Computed values

1. gaseous GaCl2(dmp), name: dichloro(3-dimethylaminopropyl)gallium: binary-encounter-Bethe (BEB) theory on Hartree-Fock orbitals with an ωB97M-V threshold (remark: not checked against measurements) total electron-impact ionization cross section at 70 eV 23.2 Å², total electron-impact ionization cross section at 100 eV 22.7 Å², total electron-impact ionization cross section at 200 eV 18.2 Å², total electron-impact ionization cross section at 500 eV 10.8 Å², total electron-impact ionization cross section at 1000 eV 6.65 Å²
2. isolated neutral F–Y atom pair, spin-polarized (unrestricted), lowest state found: scalar-relativistic r²SCAN (remark: spin-contaminated, so the true ground state's may differ) net number of unpaired spins (0.3 Å apart) 0.00, net number of unpaired spins (0.35 Å apart) 0.00, net number of unpaired spins (0.4 Å apart) 0.00, net number of unpaired spins (0.45 Å apart) 0.00, net number of unpaired spins (0.5 Å apart) 0.00, net number of unpaired spins (0.6 Å apart) 0.00
3. initially bare Ir(111), after adsorbing 5.2 Cl per nm², reaction 1/2 Cl2(g) → Cl(surface), 0.76 nm² cell: RPBE//r²SCAN+rVV10 (remark: r2SCAN+rVV10 missed its lab check) mean reaction energy (from zero up to this coverage) -1.14 eV, mean reaction energy (from 3.9 per nm² up to this coverage) -1.04 eV
4. hydroxylated m-ZrO2(-111) slab with 4.5 bridge-bonded OH per nm² of surface, C atom (in C5HF6O2; bonded to O and 2 C; one of 2 alike) of reacted hexafluoroacetylacetone (enol) (split into C5HF6O2 (on Zr) and H (on O)), coverage = 0.75/nm2: r²SCAN+rVV10 (remark: other products may be lower) bond length C-O 1.24 Å, shortest bond length C-C 1.42 Å, longest bond length C-C 1.55 Å, height above the adsorbate-free surface's top heavy atom 1.6 Å